Computed values

chalcopyrite GaAlAs2 (I-42d), (110) surface, 18.0 Å film by HISS+SOC (remark: doubtful: it includes the strain energy of another functional's geometry) → γ_surf 0.8 J m-2
In4AlP3Sb2 (I-4m2) by PET-OMat-S (machine-learned potential) → bulk modulus B 50 GPa
Y3Si2 (P4/mbm) by DFT (PBEsol) → bulk modulus B 81 GPa
CdIn2GeN4 (I-42m), neutral Ge vacancy, 32-atom cell by TASK → cell spin magnetic moment 4 μB, highest spin magnetic moment among all atomic sites 0.691 μB
Sr5N2S2 (C2/m), (110) surface, 13.4 Å film by HISS → computed minimum direct band gap 1.903 eV
CoMn (P-3m1), (10-10)-oriented surface, 4.2 Å thick by AM05 (remark: doubtful) → electronic density of states near the Fermi level (within about 0.2 eV) 1.464 states/eV per atom, spin polarization ratio near the Fermi energy -15.44 %, highest spin magnetic moment among all atomic sites 1.906 μB
YZnAsO (R-3m) by DFT (PBEsol) → lowest Γ-point phonon frequency excluding acoustic modes (imaginary reported as negative) 64.96 1/cm
CrB-type MnB by DFT-LDA → electronic density of states near the Fermi level (within about 0.4 eV) 0.765 states/eV per atom, spin polarization ratio near the Fermi energy 28.74 %, highest spin magnetic moment among all atomic sites 1.519 μB